Computed values

Calculations on monoclinic Zr2SSe2Te (space group #6) with r2SCAN+D3(BJ) yield a d_min(Se–first shell) of 2.671 Å and a longest Se–neighbour distance in the first coordination sphere of 2.711 Å.